{"formula": "Sn6Ta6La", "sg": "P6/mmm", "case": "neutral point defect La_i, 26-site supercell, all Δμ = 0 relative to the elemental phases", "xc": "r²SCAN+SOC", "formation enthalpy [eV]": 2.78}
{"formula": "BiScBa2O6", "sg": "R-3", "case": "neutral point defect Li_i, 30-site supercell, all Δμ = 0 relative to the elemental phases", "xc": "optPBE-vdW", "remark": "doubtful: it includes the strain energy of another functional's geometry", "formation enthalpy [eV]": 0.22}
{"formula": "CsKNa2Te2", "sg": "P4mm", "case": "neutral Na vacancy, 24-atom cell, from the pure elements", "xc": "DFT-PBEsol", "formation enthalpy [eV]": 2.45}
{"formula": "Zn3HgS3Te", "sg": "Cm", "case": "neutral point defect V_Hg, 32-site supercell, all Δμ = 0 relative to the elemental phases", "xc": "DFT-r2SCAN", "remark": "doubtful", "formation enthalpy [eV]": 0.43}
{"formula": "Bi3ScO6", "sg": "P21/c", "case": "neutral point defect V_Bi (6-fold site), 40-site supercell, all Δμ = 0 relative to the elemental phases", "xc": "DFT-HSE06", "remark": "doubtful: it includes the strain energy of another functional's geometry", "formation enthalpy [eV]": 3.38}
{"formula": "Ca2Mg3Ga", "sg": "R-3m", "case": "neutral Mg vacancy, 24-atom cell, from the pure elements", "xc": "DFT-r2SCAN", "formation enthalpy [eV]": 1.03}
{"formula": "AgLa3N", "sg": "Cmcm", "case": "neutral point defect V_La (14-fold site), 30-site supercell, all Δμ = 0 relative to the elemental phases", "xc": "DFT-PBEsol", "formation enthalpy [eV]": 2.20}
{"formula": "CuAgAuY3Mg3", "sg": "P3", "case": "neutral point defect B_i, 27-site supercell, all Δμ = 0 relative to the elemental phases", "xc": "DFT-PBEsol", "formation enthalpy [eV]": 0.95}
{"formula": "Ga8P3As5", "sg": "P2", "case": "neutral point defect V_P (site 2 of 2), 32-site supercell, all Δμ = 0 relative to the elemental phases", "xc": "DFT-HSE06", "remark": "doubtful: it includes the strain energy of another functional's geometry", "formation enthalpy [eV]": 3.91}
{"formula": "Te3Se4", "sg": "C2/m", "case": "neutral point defect Se_Te (site 1 of 2), tellurium-rich, 35 atoms/cell", "xc": "rev-vdW-DF2", "remark": "doubtful: it includes the strain energy of another functional's geometry", "formation enthalpy [eV]": 0.01}
{"formula": "Ge7C", "sg": "Imm2", "case": "neutral point defect Cu_i, carbon-rich, 32 atoms/cell", "xc": "DFT (LDA)", "remark": "doubtful: it includes the strain energy of another functional's geometry", "formation enthalpy [eV]": 0.64}
{"formula": "Al3CoRu2", "sg": "P4/nmm", "case": "neutral point defect Al_Ru (site 2 of 2), 24-site supercell, all Δμ = 0 relative to the elemental phases", "xc": "r²SCAN+rVV10", "formation enthalpy [eV]": 0.22}
{"formula": "AlInSc4N6", "sg": "Pmm2", "case": "neutral point defect Sc_Al, 48-site supercell, all Δμ = 0 relative to the elemental phases", "xc": "DFT-HSE06", "remark": "doubtful: it includes the strain energy of another functional's geometry", "formation enthalpy [eV]": -2.18}
{"formula": "NbZrTe4", "sg": "P-3m1", "case": "neutral point defect Te_Nb, 24-site supercell, all Δμ = 0 relative to the elemental phases", "xc": "optB88-vdW", "remark": "doubtful: it includes the strain energy of another functional's geometry", "formation enthalpy [eV]": 3.12}
{"formula": "CrTa3", "sg": "P4/mmm", "case": "neutral point defect V_Ta (13-fold site), chromium-rich, 32 atoms/cell", "xc": "DFT-HSE06", "remark": "doubtful: it includes the strain energy of another functional's geometry", "formation enthalpy [eV]": 4.24}
{"formula": "TiPt3SSe7", "sg": "Cm", "case": "neutral Pt vacancy (site 2 of 3), 24-atom cell, from the pure elements", "xc": "optB88-vdW", "remark": "doubtful: it includes the strain energy of another functional's geometry", "formation enthalpy [eV]": 2.62}
{"formula": "Zn3Cd5Se8", "sg": "P3m1", "case": "neutral point defect Zn_i, 48-site supercell, all Δμ = 0 relative to the elemental phases", "xc": "r²SCAN+SOC", "remark": "doubtful: it includes the strain energy of another functional's geometry", "formation enthalpy [eV]": 1.97}
{"formula": "Ag2CaGeSi", "sg": "I4mm", "case": "neutral point defect Ge_Si, 25-site supercell, all Δμ = 0 relative to the elemental phases", "xc": "PET-OMat-S (machine-learned potential)", "formation enthalpy [eV]": -0.05}
{"formula": "Ti3Al", "sg": "P63/mmc", "case": "neutral N interstitial, 24-atom cell, Al-rich", "xc": "DFT (LDA)", "remark": "doubtful: it includes the strain energy of another functional's geometry", "formation enthalpy [eV]": -4.76}
{"formula": "Mo2NbTaC3", "sg": "R3m", "case": "neutral point defect V_Nb, 28-site supercell, all Δμ = 0 relative to the elemental phases", "xc": "DFT-PBEsol", "formation enthalpy [eV]": 4.49}
{"formula": "Ga4N3As", "sg": "Pm", "case": "neutral point defect V_N (site 3 of 3), 32-site supercell, all Δμ = 0 relative to the elemental phases", "xc": "rev-vdW-DF2", "remark": "doubtful: it includes the strain energy of another functional's geometry", "formation enthalpy [eV]": 1.38}
{"formula": "NbTiHfSi6", "sg": "Cm", "case": "neutral point defect V_Si (next to 4 Hf, 1 Nb and 4 Si), 36-site supercell, all Δμ = 0 relative to the elemental phases", "xc": "optB88-vdW", "remark": "doubtful: it includes the strain energy of another functional's geometry", "formation enthalpy [eV]": 1.71}
{"formula": "HfZnMgO4", "sg": "Imma", "case": "neutral point defect Zn_Hf, 28-site supercell, all Δμ = 0 relative to the elemental phases", "xc": "r²SCAN+D3(BJ)", "formation enthalpy [eV]": 9.90}
{"formula": "TaTiSb", "sg": "I4/mmm", "case": "neutral point defect Ta_Ti, 30-site supercell, all Δμ = 0 relative to the elemental phases", "xc": "DFT-HSE06", "remark": "doubtful: it includes the strain energy of another functional's geometry", "formation enthalpy [eV]": 0.97}